* LiAsI4 [#12]: PBE+D3(BJ) formation energy -0.84 eV per atom
* Cu2ScGaO4 [P-3m1]: SevenNet-0+D3(BJ) (machine-learned potential) formation energy -1.87 eV per atom